Simulation summary

Within HSEsol, Li4BeSe3 (lithium beryllium selenide) (I41/a, No. 88) is found to have a calculated band gap Eg of 3.38 eV.